Calculated properties

At the r2SCAN+rVV10 level, a substitutional Lu impurity at the Sc site (14-fold site) in Sc4O [No. 15] (1 of 24 replaced) shows an electronic density of states near the Fermi level (within about 0.4 eV) of 1.326 states/eV per atom.

According to GGA-PBEsol, a substitutional Cd impurity at the Au site in Au2Pt3 [No. 164] (1 of 14 replaced) has an electronic density of states near the Fermi level (within about 0.4 eV) of 0.919 states/eV per atom.

According to HSE, a neutral Au-on-Pt antisite in Au8Pt4Ca [No. 12] (26 atoms/cell) has an electronic density of states near the Fermi level (within about 0.4 eV) of 0.297 states/eV per atom.

At the GGA-PBEsol level, a substitutional Se impurity at the O site in silver(II) sulphate (AgSO4) [No. 82] (1 of 16 replaced) shows an electronic density of states near the Fermi level (within about 0.4 eV) of 0.313 states/eV per atom.

At the r²SCAN level, a neutral missing C atom (next to 6 Ti) in VTi3C2P2 [No. 156] (32 atoms/cell) shows an electronic density of states near the Fermi level (within about 0.4 eV) of 0.447 states/eV per atom.

According to r²SCAN, Li substituting for Zn (next to 1 Rh, 9 Ti and 4 Zn) in Ti3RhZn2 [P4mm] (1 in 8) has an electronic density of states near the Fermi level (within about 0.4 eV) of 0.695 states/eV per atom.

According to r²SCAN, a substitutional Ag impurity at the Ta site in AlTa2C MAX phase [No. 194] (1 of 16 replaced) has an electronic density of states near the Fermi level (within about 0.4 eV) of 0.310 states/eV per atom.

At the vdW-DF-cx level, a substitutional Hf impurity at the Zr site in V4NbZr [No. 216] (1 of 4 replaced) shows an electronic density of states near the Fermi level (within about 0.4 eV) of 1.580 states/eV per atom.

According to GGA-PBEsol, a neutral Zn-on-Au antisite (next to 2 Ag, 3 Au and 7 Zn) in Zn5Ag2Au5 [No. 12] (36 atoms/cell) (remark: doubtful) has an electronic density of states near the Fermi level (within about 0.4 eV) of 0.284 states/eV per atom.

At the GGA-PBEsol level, Te substituting for Se (next to 6 La) in La4YSe5 [I4/mmm] (1 in 25) shows an electronic density of states near the Fermi level (within about 0.4 eV) of 0.579 states/eV per atom.

At the r2SCAN+D3(BJ) level, a substitutional Mo impurity at the W site (next to 6 S) in W3NbS6Se2 [No. 44] (1 of 6 replaced) shows an electronic density of states near the Fermi level (within about 0.4 eV) of 0.257 states/eV per atom.

According to r²SCAN, Sn3CuAu2 [No. 182] has an electronic density of states near the Fermi level (within about 0.4 eV) of 0.337 states/eV per atom.

According to GGA-PBEsol, Ag2Rh2CaSr3N2 [No. 69] has an electronic density of states near the Fermi level (within about 0.4 eV) of 0.387 states/eV per atom, a VRH shear modulus G of 37.99 GPa, an E_Hill of 97.23 GPa, a highest Gamma-point phonon wavenumber of the calculated cell of 813.7 1/cm, a mixing enthalpy with respect to P4/mmm Ca2RhAgN and P4/mmm Sr2RhAgN of 10.47 meV/atom and a VRH Poisson's ratio of 0.280.

At the r²SCAN level, MoTaSSe3 [No. 156] shows an electronic density of states near the Fermi level (within about 0.4 eV) of 0.336 states/eV per atom.

According to HSE12, Ni3Nb2 [No. 12] has an electronic density of states near the Fermi level (within about 0.4 eV) of 0.543 states/eV per atom.

At the r2SCAN+SOC level, niobium(IV) selenide (NbSe2) [No. 194] shows an electronic density of states near the Fermi level (within about 0.4 eV) of 0.600 states/eV per atom.

At the HSE level, a substitutional Y impurity at the Ca site (14-fold site) in InAg2AuCa4 [No. 166] (1 of 16 replaced) shows an electronic density of states near the Fermi level (within about 0.4 eV) of 0.457 states/eV per atom.

According to rVV10+SOC, a substitutional Sb impurity at the Te site in PuNTe [No. 129] (x_Sb = 25%) has an electronic density of states near the Fermi level (within about 0.4 eV) of 1.492 states/eV per atom, a cell spin magnetic moment of 14.73 Bohr magnetons, a largest atomic spin magnetic moment of 3.936 Bohr magnetons and a maximum absolute local orbital moment of 1.729 Bohr magnetons.

At the HSE level, a neutral Zn vacancy in NbPd6Zn [P4/mmm] (32-atom cell) shows an electronic density of states near the Fermi level (within about 0.4 eV) of 0.428 states/eV per atom.

According to r2SCAN+SOC, a substitutional Si impurity at the B site in InSrB2O6 [No. 148] (1 of 8 replaced) has an electronic density of states near the Fermi level (within about 0.4 eV) of 0.439 states/eV per atom.

According to r2SCAN+SOC, a substitutional W impurity at the Nb site (next to 2 Hf, 10 Nb and 2 Ti) in ordered Hf0.5Ti0.5Nb3 [No. 65] (1 of 24 replaced) has an electronic density of states near the Fermi level (within about 0.4 eV) of 1.421 states/eV per atom.

At the HSE12 level, a neutral missing Pt atom (10-fold site) in Pt2MoGe3 [No. 26] (24 atoms/cell) shows an electronic density of states near the Fermi level (within about 0.4 eV) of 0.192 states/eV per atom.

According to HSE12s, Ni5Fe2 [No. 15] has an electronic density of states near the Fermi level (within about 0.4 eV) of 0.304 states/eV per atom, a spin polarization near the Fermi level of -31.48 % and a largest atomic spin magnetic moment of 3.447 Bohr magnetons.

At the GGA-PBEsol level, a substitutional Hg impurity at the In site in InPt7 [No. 225] (1 of 4 replaced) shows an electronic density of states near the Fermi level (within about 0.4 eV) of 1.014 states/eV per atom.